Formula & Space group & Functional & Remark & Magnetic moment per atom [μ_B/atom] \\
\hline
MnPd2 & Cmcm & GGA-PBEsol & not the ground state & 1.5 \\